compound & symmetry & method & remark & net magnetization [μB/atom] \\
\hline
Tl$_4$CaU$_3$O$_{12}$ & Im$\bar{3}$m & r²SCAN & - & 0.00 \\
Li$_2$La$_5$Y$_3$Si$_6$O$_{24}$(O$_2$) & P3 & r²SCAN & - & 0.00 \\
EuAu2In4 & Pnma & r²SCAN & the magnetic order is undecided & 0.00 \\
H2TeO4 & P21/c & r2SCAN+D4 & - & 0.00 \\
malayaite (CaSnSiO$_5$) & - & r²SCAN & - & 0.00 \\
ZnAl31As31Po & R3m & PBEsol & - & 0.00 \\
Ta$_4$Ni$_3$P$_4$ & Pm & r²SCAN & - & 0.00 \\
KGaTa$_4$Te$_4$ & Immm & r2SCAN+rVV10 & - & 0.00 \\
CsK$_7$Si$_8$ & Pa$\bar{3}$ & r²SCAN & - & 0.00 \\
AlTe & C2/m & r2SCAN+rVV10 & - & 0.00 \\
Zr3Pd4P3 & Pnma & r²SCAN & - & 0.00 \\
Cs$_3$Ca$_8$Ni$_8$Ru$_{16}$Si$_8$P$_{16}$ & Immm & r²SCAN & - & 0.00 \\
Li$_2$Mo$_2$Se$_3$ & P$\bar{1}$ & r²SCAN & - & 0.00 \\
Sr$_2$(CN$_2$)F$_2$ & P$\bar{3}$m1 & r2SCAN+rVV10 & - & 0.00 \\
Si$_9$O$_{17}$Te & P2$_1$ & r²SCAN & - & 0.00 \\
Ag & Fm-3m & r2SCAN+rVV10 & - & 0.00 \\
NaCuO$_2$ & C2/m & r2SCAN+U & - & 0.00 \\
Ag2ZrSiO5 & Pnna & r²SCAN & - & 0.00 \\
GaAs & - & SCAN & - & 0.00 \\
Ta$_3$Co$_{16}$ & R3 & r²SCAN & - & 1.22 \\
Mg$_6$Hf$_9$N$_{16}$ & C2/m & HSE06 & - & 0.00 \\
Re2N & P63/mmc & r²SCAN & - & 0.00 \\
AgHg$_2$InS$_4$ & I$\bar{4}$2m & r2SCAN+rVV10 & - & 0.00 \\
CsC$_7$Bi$_3$ & Pc & r²SCAN & - & 0.00 \\
antiperovskite La$_3$InN & Pm$\bar{3}$m & PBEsol & - & 0.00 \\
CsAl3Ge3O11 & P21 & r²SCAN & - & 0.00 \\
La$_2$CuNbO$_6$ & P2$_1$/c & r²SCAN & - & 0.00 \\
LiV$_2$SbOF$_{14}$ & Cc & r2SCAN+U+rVV10 & - & 0.00 \\
Ca$_3$Pb$_3$Bi$_6$Te$_{16}$ & R$\bar{3}$m & r2SCAN+rVV10 & - & 0.00 \\
Ta$_8$N$_9$ & P6$_3$/mcm & r²SCAN & - & 0.00 \\
Ag$_2$MnSiSe$_4$ & Pmn2$_1$ & r2SCAN+rVV10 & - & 0.00 \\
La$_4$Zn$_3$Sb$_8$ & I$\bar{4}$2m & r2SCAN+rVV10 & - & 0.00 \\